Computed values

| Compound | Method | Remark | Result |
|---|---|---|---|
| a-HfSiO4 covered by Ca3Zn | r2SCAN | a learned potential made the glass; this method failed a lab check: effective work function on HfO₂ | effective work function 3.619 eV |
| Mo3Ni on amorphous SiO2 | r2SCAN | a learned potential made the glass | effective work function 4.161 eV; work function of the parted electrode 4.165 eV; unrelaxed work of separation 1.402 J/m² |
| crystalline HfMoN2 on amorphous ZrO2 with 2 O/nm² between them | r2SCAN | a learned potential made the glass; this method failed its lab check | effective work function 3.922 eV |
| crystalline Ru3Tc on amorphous HfO2 with 2 O/nm² between them | r2SCAN | a learned potential made the glass; this method failed its lab check | effective work function 4.437 eV |
| a-HfO2 covered by crystalline VN, with 4.5 O/nm² at the interface | r2SCAN | a learned potential made the glass; this method failed its lab check | effective work function 5.294 eV |
| a-ZrO2 covered by Cu3Al | r2SCAN | a learned potential made the glass; this method failed a lab check: effective work function on HfO₂ | effective work function 3.921 eV |
| a-ZrO2 covered by largely disordered Ca3Mo | r2SCAN | a learned potential made the glass; this method failed its lab check | effective work function 3.321 eV |
| a-HfO2 covered by crystalline Ta3Ir, with 4.5 O/nm² at the interface | r2SCAN | a learned potential made the glass; this method failed its lab check | effective work function 3.980 eV |